DFT results

| Crystal | Symmetry | System | Method | Remark | Result |
|---|---|---|---|---|---|
| GaAlAgKS<sub>4</sub> | I-4, no. 82 | - | evGW0@r²SCAN | - | calculated band gap 3.00 eV |
| GaCo<sub>2</sub>Ge | Fm-3m, no. 225 | - | HSEsol | - | calculated band gap 0.00 eV |
| InCd<sub>2</sub>KSe<sub>4</sub> | I-42m, no. 121 | (001) biaxial strain, ε<sub>∥</sub> = +3%, ε<sub>⊥</sub> = 0 | MS0 | doubtful: it relaxed to a cell whose proportions differ from the given one's by over 8% | energy relative to the unstrained cell 14.33 meV/atom; mean in-plane stress, positive in tension 2.437 GPa |
| NiIrMnTi | Pmmm, no. 47 | - | LDA | not the ground state; doubtful: it includes the strain energy of another functional's geometry | formation energy -0.37 eV/atom |
| HgKNaTe | F-43m, no. 216 | - | MS-B86bl | - | volume 33.8 Å³/atom |
| RaS<sub>2</sub> | C2/c, no. 15 | - | r²SCAN | doubtful | hole mass (harmonic mean over directions) 1.723 m_e |
| BiTeF | P3m1, no. 156 | - | r²SCAN+D3(BJ)-ATM+SOC | - | calculated smallest direct gap 0.530 eV |
| ordered Ge<sub>0.5</sub>Sn<sub>0.5</sub>S<sub>1.5</sub>Te<sub>0.5</sub> | P3m1, no. 156 | (0001) biaxial strain, ε<sub>∥</sub> = -1.5%, ε<sub>⊥</sub> = 0 | r²SCAN+rVV10 | - | calculated band gap 0.00 eV |
| Mg3Ti4Al | P4/mmm | on the lattice of Mg3Sc4Al | r²SCAN | - | mean distance to the nearest neighbour 2.994 Å; mean distance from the Ti site to its first shell of neighbours 3.179 Å |
| ordered ZrTaSe<sub>0.75</sub>S<sub>0.25</sub> | I4mm, no. 107 | with the lattice vectors of Ti<sub>4</sub>Ta<sub>4</sub>Se<sub>3</sub>S | r²SCAN | - | calculated band gap 0.00 eV |
| ordered Rb<sub>0.5</sub>Na<sub>0.5</sub>MgAs | P4mm, no. 99 | - | LDA | - | formation energy -0.65 eV/atom |
| Li<sub>2</sub>NaBrI<sub>2</sub> | I4/mmm, no. 139 | at a pressure of 1 GPa | r²SCAN+D3(BJ) | without LO-TO splitting | highest zone-center phonon frequency 201 cm-1 |
| AgInCl4 | I-4 | - | HSE | doubtful: it relaxed to a cell whose proportions differ from the given one's by over 8% | elastic constant C13 3.11 GPa; elastic constant C33 6.41 GPa; elastic constant C44 2.35 GPa; Poisson's ratio (Hill average) 0.264; longitudinal speed of sound in a polycrystal 1.209 km/s; transverse speed of sound in a polycrystal 0.684 km/s |
| wurtzite ZnO | P63mc | +1.5% shear strain between [1-100] and [11-20] | r²SCAN | - | lowest optical phonon at the zone centre (negative if imaginary) 91.17 cm⁻¹ |
| VTaSr<sub>3</sub>O<sub>8</sub> | R3m, no. 160 | - | GGA-PBEsol | doubtful | hole mass (harmonic mean over directions) 2.407 m_e |
| Sr<sub>2</sub>O<sub>5</sub>I | C2, no. 5 | - | RPA@r²SCAN | - | formation energy -1.80 eV/atom |
| ordered InAs<sub>0.4</sub>P<sub>0.6</sub> | R3m, no. 160 | - | GFN1-xTB (tight binding) | - | bulk modulus 61 GPa |
| CsPbSbBr6 | P312 | - | MACE-MPA-0 (machine-learned potential) | - | shear modulus (Hill average) 2.45 GPa; Young's modulus (Hill average) 6.63 GPa; elastic constant C11 12.95 GPa; elastic constant C12 8.29 GPa; elastic constant C13 5.20 GPa; elastic constant C33 8.60 GPa |
| Ga<sub>4</sub>InIrY | P4/mmm, no. 123 | - | MS2 | - | density of states within about 0.2 eV of the Fermi level 0.280 states/eV per atom |
| ordered Hg<sub>0.5</sub>Mg<sub>0.5</sub>Se<sub>0.75</sub>Te<sub>0.25</sub> | P-4m2, no. 115 | ε<sub>biax</sub> = +1.6% in the (100) plane | r²SCAN | - | calculated smallest direct gap 0.455 eV |
| CuNi2Co3 | P4/mmm | on the lattice of PtNi2Co3 | r²SCAN | - | mean distance to the nearest neighbour 2.526 Å; mean distance from the Cu site to its 12 nearest neighbours 2.577 Å |
| delta′-Ti2N | I41/amd | +2% biaxial strain in the (001) plane, other dimensions held | r²SCAN | - | density of states within about 0.2 eV of the Fermi level 0.450 states/eV per atom; energy relative to the unstrained cell 15.66 meV/atom; mean in-plane stress, positive in tension 9.411 GPa |
| Hf2CuGa | Fm-3m | - | vdW-DF3-opt2 | - | density of states within about 0.2 eV of the Fermi level 0.320 states/eV per atom |
| AuSr<sub>2</sub>As | Fm-3m, no. 225 | - | GGA-PBEsol | - | lowest optical phonon at the zone centre (negative if imaginary) 63.18 cm⁻¹; mean lattice thermal conductivity at 300 K 1.197 W/(m K); mean lattice thermal conductivity at 300 K with a single isotope of each element 1.198 W/(m K) |
| Ga5As2Sb3 | R-3m | on the lattice of In5As2Sb3 | HSE12 | doubtful: this method may have relaxed the cell to another structure than the given one | density of states within about 0.2 eV of the Fermi level 0.429 states/eV per atom |
| ordered Cs<sub>0.75</sub>Rb<sub>0.25</sub>Br | Cmmm, no. 65 | - | PET-OMAD-S+D3(BJ) (machine-learned potential) | - | shear modulus (Hill average) 6.02 GPa; Young's modulus (Hill average) 15.90 GPa; Poisson's ratio (Hill average) 0.320; longitudinal speed of sound in a polycrystal 2.398 km/s; transverse speed of sound in a polycrystal 1.235 km/s; elastic Debye temperature 118.2 K |
| CuAuSrSi<sub>2</sub> | I-4m2, no. 119 | +1.6% strain applied along the [001] axis | HSE | - | calculated band gap 0.00 eV |
| ordered Ga<sub>0.75</sub>Al<sub>0.25</sub>P | P-4m2, no. 115 | ε<sub>biax</sub> = -1.5% in the (001) plane | BEEF-vdW | - | volume 20.6 Å³/atom |
| Zr<sub>2</sub>CuAs<sub>3</sub> | P-4m2, no. 115 | - | GGA-PBEsol | without LO-TO splitting | highest zone-center phonon frequency 256 cm-1 |
| ordered MgSe<sub>0.5</sub>Te<sub>0.5</sub> | I-42d, no. 122 | ε<sub>biax</sub> = +1.5% in the (100) plane | HLE17 | - | calculated smallest direct gap 3.231 eV |
| MgZnTe2 | Pmn21 | - | GGA-PBEsol | - | formation energy -0.59 eV/atom |
| Ni3In2Se2 | R-3m | - | r²SCAN | without LO-TO splitting | highest zone-center phonon frequency 335 cm-1 |